DFT results

Within r2SCAN+rVV10, the band of the Si-O stretch of O bonded to Hf and Si (mixed with the Hf-O stretch of O bonded to Hf and Si; one mode per cell) at the reacting site after the step O-HfCl3* + tBuOH → O-HfCl2(OtBu)* + HCl (earlier: HfCl4 binds at O-H and loses Cl as HCl) on hydroxylated (101) face of α-cristobalite SiO2 with 4.9 OH nm⁻² present as single silanols (supercell cross-section 1.6 nm²) (remark: such values missed their lab check in r2SCAN+rVV10; the product may have lower forms) is found to have a harmonic vibrational wavenumber ν̃ of 1036 1/cm.